DFT results

Calculations on LiIrO3 in Pmma with DFT-r2SCAN yield a volume of 10.3 A^3/atom.
Calculations on the (11-22) surface of Pd6S in P-31c with DFT-r2SCAN yield a work function φ of 4.91 eV.
Calculations on the (112) surface of BaPtGaSn2 in I4mm with RPBE yield an E_ads(H) from RPBE of -0.04 eV, a ΔE_OH* (RPBE) of -0.53 eV and an energy of adsorption of H minus that of OH using the Hammer–Hansen–Nørskov revised PBE (RPBE) functional of 0.50 eV.
With revTPSS, we obtain for Sc4CN in P2/m a density ρ of 3.38 g/cm3 and a DOS at E_F of 1.04 per eV per atom.
With r²SCAN+rVV10, we obtain for the (10-14) surface of Ba2PBr in R-3m a VBM depth below vacuum of 3.32 eV.
Calculations on Re2Co21B6 in Fm-3m with DFT-r2SCAN yield a bulk modulus B of 265 GPa.
Calculations on EuLu2O4 in Pnma with DFT-r2SCAN yield a volume of 13.8 A^3/atom.
Calculations on AgPS in Pnma with DD-RSH-CAM with spin-orbit coupling yield a computed energy by which the lowest direct gap exceeds the band gap with the DD-RSH-CAM functional of 0.15 eV.
With DFT-r2SCAN, we obtain for ScMnSi in Pnma a maximum magnetic moment on an individual atom of 3.37 Bohr magnetons, a magnetization of 0.00 T, an abs((N_↑ − N_↓)/(N_↑ + N_↓)) at E_F of 0.00 % and a FM stabilisation energy against the most favourable competing order of -121 meV per magnetic atom.
With DFT-r2SCAN, we obtain for the (231) surface of Ta4W in I4/m a work function φ of 4.22 eV.
With DFT-HSE06, we obtain for Dy2Mo3O12 in P-421m a heat of formation of -2.57 eV/atom.
Calculations on Cs2KSb2Cl9 in P-3m1 with r²SCAN+rVV10 yield a heat of formation of -1.67 eV/atom.
With DFT-r2SCAN, we obtain for Sr3(AsO4)2 in R-3m a bulk modulus B of 92 GPa.
With r²SCAN+U+rVV10, we obtain for AgMg3Cr8F48 in P-1 a heat of formation of -2.47 eV/atom.
With r²SCAN+rVV10, we obtain for Ba3Y2O6 in I4/mmm a bulk modulus B of 94 GPa.
With r²SCAN+U, we obtain for SrNi2(AsO4)2 in R-3 a bulk modulus B of 73 GPa.
Calculations on the (111) surface of MgVO3 in Cmcm with r²SCAN+U yield an E_ads (H2O, metal/metalloid ion site) of -0.84 eV, an E_ads (CO, metal/metalloid ion site) of -0.35 eV and a CO adsorption energy minus H2O adsorption energy on a metal/metalloid cation of 0.50 eV.
With DFT-r2SCAN, we obtain for BaFe4O7 in P63/m a heat of formation of -1.98 eV/atom.
Calculations on AgC6F5 in Cmcm with DFT-HSE06 yield a computed minimum direct band gap of 4.52 eV and a computed fundamental gap including spin–orbit effects of 3.98 eV.
Calculations on the (011) surface of Sr(N3)2 in Fddd with DFT-r2SCAN yield a VBM depth below vacuum of 6.49 eV.
Calculations on Nb5Ga in Cmmm with DFT-r2SCAN yield a volume of 17.5 A^3/atom.
Calculations on a Pd_Al center in ZnAlPSe in R3m with r²SCAN, against HSE06's band edges yield a donor CTL below the CB minimum of 2.23 eV, a defect acceptor level above the valence band edge of 1.23 eV and an ionisation energy of the defect's deepest level with respect to the closer band edge of 1.23 eV.
Calculations on Ta5W2 in R-3m with DFT-r2SCAN yield a volume of 17.3 A^3/atom.
Calculations on a v_Ag⁰ center in AgPbSbTe3 in P3m1 with r²SCAN+rVV10 yield a change in total supercell magnetisation on introducing a vacancy of 0.00 Bohr magnetons.